Computed values

compound & space group & system & functional & birefringence Δn at 2090 nm & shortest phase-matched second-harmonic wavelength [nm] \\
\hline
Li2ZnCl4 & I-42m & wavelength: 2090 & crystal optics for second-harmonic generation (r²SCAN+rVV10's bands, shifted to HSE06's gap) & 0.010 & 701 \\